discandium trisulfide (space group C2/m, #12) by r2SCAN+rVV10 -> volumetric mass density 2.94 g/cm^3, cohesive energy per atom 5.74 eV atom⁻¹ [experiment: Sc2S3 (Fddd): density 2.91 g/cm³, cohesive energy 5.71 eV per atom (heats of formation)]
Y$_{2}$FeS$_{5}$ (space group P2$_{1}$/c, #14) by r2SCAN+rVV10 -> volumetric mass density 3.89 g/cm^3, energy above the convex hull of competing phases 104 meV per atom, cohesive energy per atom 5.25 eV atom⁻¹
InGa$_{2}$Ge$_{3}$ (space group P-3m1, #164) by r²SCAN -> volumetric mass density 5.80 g/cm^3, energy above the convex hull of competing phases 33 meV per atom, cohesive energy per atom 3.25 eV atom⁻¹, density of states at the Fermi energy 0.21 per eV per atom
RuPSe (space group P2$_{1}$/c, #14) by r2SCAN+rVV10 -> volumetric mass density 7.10 g/cm^3, cohesive energy per atom 5.02 eV atom⁻¹ [experiment: density 7.14 g/cm³ (arsenopyrite type, 298 K, X-ray density)]
CuPt2ScO6 (space group P2) by r²SCAN -> volumetric mass density 8.78 g/cm^3, energy above the convex hull of competing phases 57 meV per atom, cohesive energy per atom 5.07 eV atom⁻¹
Rh5As2 (space group P4/mmm) by r2SCAN+rVV10 -> volumetric mass density 10.86 g/cm^3, energy above the convex hull of competing phases 235 meV per atom, cohesive energy per atom 5.24 eV atom⁻¹, density of states at the Fermi energy 0.89 per eV per atom
Be$_{2}$Sn$_{2}$As$_{3}$P (space group C2, #5) by r2SCAN+rVV10 -> volumetric mass density 4.96 g/cm^3, energy above the convex hull of competing phases 2 meV per atom, cohesive energy per atom 3.69 eV atom⁻¹
NaBaFe$_{3}$O$_{6}$ (space group Ia-3, #206) by r2SCAN+U -> volumetric mass density 4.47 g/cm^3, energy above the convex hull of competing phases 197 meV per atom
Y$_{2}$VMnC$_{3}$ (space group C2/m, #12) by r²SCAN -> volumetric mass density 5.45 g/cm^3, cohesive energy per atom 6.00 eV atom⁻¹, density of states at the Fermi energy 0.378 per eV per atom
GeMoSe$_{5}$ (space group P-1, #2) by r2SCAN+rVV10 -> volumetric mass density 5.04 g/cm^3, energy above the convex hull of competing phases 21 meV per atom, cohesive energy per atom 3.80 eV atom⁻¹
Sb$_{2}$SiSe$_{7}$ (space group P2$_{1}$, #4) by r²SCAN -> volumetric mass density 4.40 g/cm^3, energy above the convex hull of competing phases 12 meV per atom, cohesive energy per atom 3.03 eV atom⁻¹
LaGaO$_{2}$ (space group C2/m, #12) by r²SCAN -> volumetric mass density 5.61 g/cm^3, energy above the convex hull of competing phases 41 meV per atom, cohesive energy per atom 5.86 eV atom⁻¹, density of states at the Fermi energy 0.18 per eV per atom
Li$_{2}$CdGe (space group P4/nmm, #129) by r²SCAN -> volumetric mass density 4.98 g/cm^3, energy above the convex hull of competing phases 56 meV per atom, cohesive energy per atom 2.30 eV atom⁻¹, density of states at the Fermi energy 0.04 per eV per atom
Zr4Ru (space group I4/m) by r²SCAN -> volumetric mass density 7.47 g/cm^3, energy above the convex hull of competing phases 22 meV per atom, cohesive energy per atom 6.08 eV atom⁻¹, density of states at the Fermi energy 1.11 per eV per atom
Rh$_{2}$NbSn (space group I4/mmm, #139) by r²SCAN -> volumetric mass density 10.75 g/cm^3, energy above the convex hull of competing phases 65 meV per atom, cohesive energy per atom 5.64 eV atom⁻¹, density of states at the Fermi energy 0.56 per eV per atom
Ti$_{3}$WN$_{6}$ (space group P2/m, #10), nonmagnetic calculation by r²SCAN -> volumetric mass density 5.81 g/cm^3, cohesive energy per atom 6.30 eV atom⁻¹, density of states at the Fermi energy 0.227 per eV per atom